Computed values

We ran rev-vdW-DF2 on the reaction AlI3* → AlI2* + I* on Al-terminated θ-CuAl2(001) precovered with 2.2 acac per nm² (1.83 nm² cell, acac: acetylacetonate) (remark: this method missed its lab check on clean surfaces' barriers; the layer has a lower arrangement that the search missed; the surface itself rearranges; the layer rearranges into a higher form than its reference, and a lower one may exist; the clean surface's cell may differ in width; the clean surface's value is doubtful) and found that its energy of the transition state less that on the clean surface, both relative to the gas is 0.90 eV.
We ran harmonic transition-state theory on RPBE//rev-vdW-DF2 on Si3H8* → SiH3SiH2* + SiH3* on Si-terminated NiSi2(111) with 1.7 PF3 nm⁻² preadsorbed (slab area 1.15 × 10⁻¹⁴ cm² per cell) (remark: an adsorbed state may be short-lived; only an estimate, as no saddle converged) and found that its log10 of the backward rate constant in s⁻¹ (300 °C, per site at unit coverages) is -7.0.
When Zn(C2H5)2(ads) on Zn-precovered Rh(111) with an Zn areal density of 15.9 × 10^14 cm⁻² (slab area 1.01 × 10⁻¹⁴ cm² per cell) is calculated with rev-vdW-DF2, the net Bader charge on the adsorbate is -0.14 e, the work function change on adsorption is -0.15 eV and the highest harmonic wavenumber of the adsorbate is 2981 cm-1.
We ran HSE06 on Sc at the Ga position adjacent to a native N interstitial in wurtzite GaN (charge +1, spin 1, about Cs symmetry, nucleus: N with 1 N at 1.26 Å, 2 Ga at 1.98 Å and 1 Sc at 2.59 Å, part of the defect, 1.26 Å from the atom with the most spin) and found that its net p spin on the atom (in its PAW sphere) is 0.481 electrons.
When Ru_Si at the 90° Shockley partial in Si (#227) (Burgers vector 1/6⟨112⟩, line along ⟨110⟩, glide plane (111), core structure: glide set, with the double-period reconstruction, one defect per 15.4 Å of line) is calculated with r2SCAN, the distance from Ru to its nearest atom (at the core, charge -1) is 2.25 Å, the Löwdin charge of Ru (at the core, charge -1) is 0.15 e, the Hirshfeld moment of Ru (at the core, charge -1) is 0.44 μB, the distance of its best site from the core's centre (charge -1) is 0.1 Å and the excess Voronoi volume of its best site in the clean core (charge -1) is 2.3 %.
When an O atom (bonded to C; one of 3 alike) of intact adsorbed W(CO)6 on bare W(110) (coverage 0.88 per nm²) is calculated with r²SCAN+rVV10 (remark: partly dissociated, with a bond stretched by over 18%; at best metastable, as a reacted form is lower), the bond length O-C is 1.14 Å and the height above the adsorbate-free surface's top heavy atom is 4.2 Å.
When an O atom (bonded to 4 Zn; 3.35 Å from the defect) at an O vacancy (charge 0; the missing O was bonded to 1 In and 2 Zn; nearest metals Zn at 1.4 Å, Zn at 1.7 Å, In at 1.9 Å, Zn at 3.4 Å and Zn at 3.5 Å) in amorphous In-Zn oxide (In:Zn = 1:1) is calculated with LAK on r²SCAN geometries (remark: such values missed their lab check; a learned potential made the glass), the quadrupole coupling C_Q of ¹⁷O is 2.81 MHz.
When the aqueous oxidation of the Si-Si bond of SiH2(NH2)-SiH3 (a cluster model of silicon-rich nitride) by peracetic acid (3 further explicit waters, etchant at 1 mol/L, multistep oxidation) is calculated with ωB97M-V/C-PCM//B3LYP-D4 (remark: this method missed its lab check; no saddle was found, so a constrained structure stands in for it), the Gibbs energy of the first transition state relative to the separated reactants (Si-O forms, 25 °C) is 27.1 kJ/mol.
We ran harmonic transition-state theory on rev-vdW-DF2 on MoO2Cl2(ads) → MoO2Cl(ads) + Cl(ads) on Si-terminated Mo3Si(110), CH3-precovered at 7.4 nm⁻² (slab area 1.35 × 10⁻¹⁴ cm² per cell) (remark: this method missed its lab check on clean surfaces' barriers; the surface itself rearranges; the layer rearranges into a higher form than its reference, and a lower one may exist; the layer has a lower arrangement that the search missed; the saddle has no imaginary mode on a rigid slab; may be too fast, as any rise to the separated fragments isn't counted) and found that its log10 of the forward rate constant in s⁻¹ (200 °C) is 4.4, its log10 of the forward rate constant in s⁻¹ (300 °C) is 5.9 and its log10 of the forward rate constant in s⁻¹ (400 °C) is 6.9.
We ran r²SCAN+rVV10 on the etch step (*O)2SiF2 + HF(g) → (*O)SiF3 + *OH (HF breaking the Si-O back bond; once the site has reacted with 1 HF) on amorphous SiO2 with 4.1 F per nm² (at the Si that starts bonded to F at 1.56, F at 1.57, O at 1.60 and O at 1.60 Å, whose 1.60 Å bond breaks, 1.45 nm² cell) (remark: not checked against measurements; one patch of a glass that a learned potential made; one site of one small amorphous model; the surface is metastable, as it has a lower form) and found that its adsorption energy before reaction (negative if bound) is -0.45 eV, its reaction energy (from the separated reactants to the product) is -0.47 eV and its reaction energy (from the separated reactants to the product, at the best site found) is -0.73 eV.
We ran r²SCAN ΔSCF on r²SCAN+rVV10 geometries on an O atom (in CH3O; bonded to C, and to In of the surface) of the adsorbed product of the step MeOH → OMe* + H* (MeOH dissociates at a bond to H) on pristine InP (110) facet (areal coverage of 0.68 per square nanometer) (remark: not checked against measurements; the product may have lower forms) and found that its core-level O 1s binding-energy shift (relative to O bonded to H and C in gaseous MeOH) is -4.56 eV, its initial-state part of the O 1s shift (relative to O bonded to H and C in gaseous MeOH) is -1.15 eV and its final-state (screening) part of the O 1s shift (relative to O bonded to H and C in gaseous MeOH) is -3.41 eV.
We ran HSE06 on r²SCAN geometries on an O atom (bonded to 2 In and 2 Zn at 1.99 to 2.11 Å) in amorphous In-Zn mixed oxide with a molar In-to-Zn ratio of 1:2 (defect-free, melt-quenched sample 6) (remark: such values missed their lab check; a learned potential made the glass; the sign means little, as η is near 1) and found that its quadrupole coupling C_Q of ¹⁷O is 2.77 MHz.
When the reaction SiH3N(CH3)2* → SiH2N(CH3)2* + H* on Si-terminated IrSi(011) (axes b < a < c) precovered with 7.6 Si per nm² (1.57 nm² cell) is calculated with optB88-vdW//rev-vdW-DF2 (remark: the same calculation in rev-vdW-DF2 missed its lab check on clean surfaces' barriers), the activation barrier from the adsorbed reactant is 0.37 eV and the energy of the transition state relative to the gas-phase reactant is -0.65 eV.
When the aqueous equilibrium [WO4]²⁻ + C2H4O3 ⇌ [WO2(C2H2O3)(OH)2]²⁻ (ligand, in any protonation state: glycolate) is calculated with DLPNO-CCSD(T)/CBS//B3LYP-D4 plus ωB97M-V/SMD solvation with no outer waters (remark: not checked against measurements, and ωB97M-V/SMD's mean absolute error on binding constants is 9.3 log units), the log10 of the equilibrium constant at 25 °C is 3.7.
We ran HSE06 on r²SCAN geometries on GaSb (F-43m) (in uniaxial strain normal to (111), lateral lattice held) (remark: not checked against measurements) and found that its ideal strength in uniaxial strain (estimated at r2SCAN's peak strain) is 9.69 GPa.
When Ga on Mg's site next to Na on Mg's site in MgO (Fm-3m) (charge 0, atom: Ga with 6 O at 2.00 to 2.07 Å, part of the defect) is calculated with PBEsol ΔSCF on r²SCAN geometries (remark: such values missed their lab check, which had only other elements), the core-level Ga 2p binding-energy shift (relative to Ga on Mg's site at charge +1) is -0.42 eV.
When a S interstitial defect in Ta (#229) (most favorable position, S 6-fold coordinated by Ta, with respect to S in gaseous S2) is calculated with RPBE on rescaled r²SCAN geometries (remark: not checked against measurements), the solution energy (without zero-point energy) is -0.49 eV and the solution energy (with zero-point energy from r2SCAN) is -0.43 eV.
We ran HSE06 on r²SCAN geometries on an O atom (bonded to 4 In at 2.20 to 2.25 Å) in In2O3 with an amorphous structure (defect-free, melt-quenched sample 7) (remark: such values missed their lab check; a learned potential made the glass; the sign means little, as η is near 1) and found that its quadrupole coupling C_Q of ¹⁷O is -1.57 MHz.
When perovskite CaTiO3 with 1 K for Ca and 1 Ta for Ti per 8 formula units (one SQS supercell relaxed to zero stress, P1 symmetry, pseudocubic a ≤ b ≤ c) is calculated with LDA (remark: the same calculation in PBEsol on the r2SCAN+rVV10 structure missed its lab check), the optical permittivity along a is 6.17, the optical permittivity along b is 6.10 and the optical permittivity along c is 6.15.
When an F atom (in ClF; bonded to Cl) of reacted ClF3 (split into ClF (on La) and 2 × F (on La)) on clean hexagonal La2O3(0001) (areal coverage of 0.83 per square nanometer) is calculated with r²SCAN+rVV10 (remark: other products may be lower), the bond length F-Cl is 1.70 Å and the height above the adsorbate-free surface's top heavy atom is 2.5 Å.
We ran DD-PBE0 on HSE06 geometries on Mg on Si's site next to P on C's site in 4H-SiC (P63mc) (4H polytype, charge +1, spin 1, on the quasi-cubic site of C and the quasi-cubic site of Si, about Cs symmetry, nucleus: P with 3 Si at 2.14 to 2.16 Å and 1 Mg at 2.36 Å, part of the defect, 3.19 Å from the atom with the most spin) (remark: the isotropic part lacks core polarization) and found that its isotropic ³¹P hyperfine coupling a is 113 MHz and its axial ³¹P hyperfine coupling b (A∥ = a + 2b) is 24.9 MHz.
When EtSH adsorbed on chlorinated α-Al2O3(0001), with 5.1 terminal Cl and 5.1 bridging OH per nm² (adsorbed as the whole molecule, 0.73 per square nanometre) is calculated with r²SCAN+rVV10, the shortest hydrogen bond (O-H···S, from the surface's H to the acceptor) is 2.10 Å.
When an ordered monolayer of the alcohol C12H26O (R-OH → RO* + ½ H2, R = dodecyl) on adsorbate-free Cu(100) surface (molecular coverage 5.26 nm⁻², 2 per periodic cell) is calculated with r²SCAN+rVV10 on rev-vdW-DF2 geometries (remark: this kind of calculation missed its lab check; such changes were mostly too negative), the change in work function on coating is -1.22 eV.
We ran DD-RSH-CAM on Li at the Al position in ordered In0.25Al0.75P (#215) (alloy with an ordered atomic arrangement) and found that its emission width at 300 K (electron capture at charge -1) is 0.32 eV.